First-principles data

Crystal & Symmetry & Case & Method & Remark & Result \\
\hline
cubic Au (gold) & Fm$\bar{3}$m, cubic & Co_Au at the ISF on the (111) plane & r2SCAN meta-GGA & not checked against measurements & ΔE$_{seg}$ (site adjacent to the fault plane, nearest position, negative = segregation favored) 0.069 eV; E$_{seg}$ at the most stable site near the fault, negative for binding 0.002 eV \\
cubic GaAs (gallium arsenide) & F$\bar{4}$3m, cubic & Y replacing Ga at the coherent twin interface with (111) twin plane, rotation twin, q = 0 & r²SCAN (VASP) & not checked against measurements & ΔE$_{seg}$ (site adjacent to the fault plane, nearest position, negative = segregation favored) -0.078 eV; E$_{seg}$ at the most stable site near the fault, negative for binding -0.123 eV; change in the fault energy per 1% of sites (of the Ga sites, estimated for a dilute random solution) -1.8 mJ/m² \\
TaSi2 & P6222 & Ru on Ta's site at the stacking fault on (0001), with a shift of 1/6[2-1-10] & r2SCAN meta-GGA & not checked against measurements & ΔE$_{seg}$ (site adjacent to the fault plane, nearest position, negative = segregation favored) 0.251 eV; E$_{seg}$ at the most stable site near the fault, negative for binding -0.222 eV; Δγ per 1% of sites (dilute random solution estimate) -2.0 mJ/m² \\
hexagonal Ru (ruthenium) & P6$_{3}$/mmc, hexagonal & S substituting for Ru at the unstable stacking fault for 1/3[1$\bar{1}$00] slip on (0001) & RPBE on r²SCAN geometries & not checked against measurements; the reference site may not be converged; a lower structure may be missing & ΔE$_{seg}$ (site adjacent to the fault plane, nearest position, negative = segregation favored) -0.801 eV \\
As occupying a single Si vacancy 0.6 Å below the δ-Ni$_{2}$Si(100) surface with Ni termination & - & arsenic atom shifts off its nominal site on relaxing, crystal axes b < a < c & RPBE on rescaled rev-vdW-DF2 geometries & the same calculation in rev-vdW-DF2 missed its lab check on pure metals & seg. energy (ref. like site at depth 3.5 Å, negative favors this site) -1.29 eV \\
InSb & F-43m & Si on In's site at the intrinsic stacking fault on (111), charge +1 & HSE06 on r²SCAN geometries (VASP) & not checked against measurements; the reference site may not be converged; uncertain by about 0.005 eV from the potential step across the fault & dopant segregation energy at the site closest to the fault plane, taken from the side of the polar fault with the lower dopant energy, negative values meaning segregation is favored 0.010 eV; minimum segregation energy over sites near the planar fault, for the side of the polar fault on which the defect has the lower energy, negative if bound to the fault 0.000 eV \\
WSi2 & I4/mmm & Ta on W's site at the stacking fault on (110), with a shift of 1/4[1-11] & r2SCAN meta-GGA & not checked against measurements & ΔE$_{seg}$ (site adjacent to the fault plane, nearest position, negative = segregation favored) -0.076 eV; E$_{seg}$ at the most stable site near the fault, negative for binding -0.113 eV \\
CoSi(100) slab with one Sb atom substituted at the Si site 3.0 Å below its Co/Si-terminated surface & - & - & BEEF-vdW on rescaled rev-vdW-DF2 geometries & the same calculation in rev-vdW-DF2 missed its lab check on pure metals & seg. energy (ref. like site at depth 4.4 Å, negative favors this site) -0.14 eV \\